Compound & Symmetry & System & Theory & Result \\
\hline
rhombohedral Zn$_{2}$BiS & R-3m, rhombohedral & - & AM05 & density of states within about 0.2 eV of the Fermi energy 0.244 states/eV per atom; average v$_{F}$ 9.119 10⁵ m/s; elastic constant C$_{11}$ 120.2 GPa; elastic constant C$_{12}$ 55.30 GPa; elastic constant C$_{13}$ 50.56 GPa; elastic constant C$_{33}$ 112.8 GPa \\
orthorhombic Mn$_{2}$SnS$_{4}$ & Cmmm, orthorhombic & +1.5% shear strain between [010] and [100] & MACE-MPA-0 (machine-learned potential) & strain energy 0.512 meV/atom; shearing stress (τ) 0.539 GPa \\
In2AlGaP2Sb2 & Cm & -0.8% biaxial strain in the (010) plane & mTASK & theoretical energy gap 1.41 eV \\
orthorhombic Y$_{2}$NiAg & Amm2, orthorhombic & - & HSE06 & theoretical energy gap 0.00 eV \\
monoclinic BaSbAuTe$_{3}$ & P2$_{1}$/m, monoclinic & - & PBEsol & formation energy -0.63 eV/atom \\
monoclinic Mg$_{2}$Ge$_{4}$TeS$_{2}$Se$_{3}$ & Cm, monoclinic & - & TM & orientationally averaged effective hole mass (harmonic average) 0.303 m_0 \\
rhombohedral Na$_{4}$BaBi$_{2}$ & R-3m, rhombohedral & - & vdW-DF-cx & formation energy -0.60 eV/atom \\
trigonal Mg$_{2}$CdO$_{3}$ & P-3m1, trigonal & -1.6% biaxial strain in the (10-10) plane & PBEsol & strain energy 5.728 meV/atom; half-trace of the in-plane stress tensor (compression negative) -5.288 GPa \\